DFT results

Task: estimate the optB88-vdW result for MnFe3 (space group P4/mmm) (+3% biaxial (100) strain at constant perpendicular cell length).
Answer: average DOS within approximately ±0.2 eV of the Fermi level 1.028 states/eV per atom, ⟨v_F⟩ 2.551 10⁵ m/s, spin polarization near E_F 39.75 % and maximum spin magnetic moment on a single atom 2.339 μB

Task: estimate the GGA-PBE result for CsNbF6 (space group R-3).
Answer: lowest zone-center optical phonon frequency (negative if imaginary) 28.54 cm-1

Q: What does GGA-PBE give for stishovite (SiO2)?
A: The relative energy E_rel (reference: P1 structure) is 118.7 meV per atom.

Q: What does GGA-PBEsol give for Bi3ScO6 (space group P3m1)?
A: The theoretical density is 9.018 g/cm3, the mean nearest-neighbour distance is 2.283 Å, the lattice constant a is 3.718 Å, the lattice constant c is 11.81 Å and the first-shell ⟨d⟩ at the Bi site is 2.409 Å.